With r2SCAN+rVV10, we obtain for a-Zr₀.₄Bi₀.₃₄Te₀.₂₆O₁.₈₃ (remark: a learned potential made the glass; this method failed its lab check; its conductivities tend to be low) an Allen–Feldman κ at 600 K of 0.661 W m⁻¹ K⁻¹.

With r2SCAN with HSE06's shift, we obtain for a-In₀.₇Sn₀.₁₈W₀.₁₂O₁.₇₇ (remark: a learned potential made the glass) a theoretical Tauc band gap of 2.978 eV and a refractive index at 633 nm of 2.146.

With DFT (r2SCAN), we obtain for a-Hf₀.₇₄Ta₀.₂₆O₂.₁₃ (remark: a learned potential made the glass) an ε(0) of 20.463.

With r2SCAN+rVV10, we obtain for a-Al₀.₆₉Zr₀.₁₆Ti₀.₁Hf₀.₀₅O₁.₆₆ (remark: a learned potential made the glass) a mean Born charge of Al of 2.95 e, a mean Born charge of Hf of 4.68 e, a mean Born charge of O of -2.09 e, a mean Born charge of Ti of 4.32 e and a mean Born charge of Zr of 4.74 e.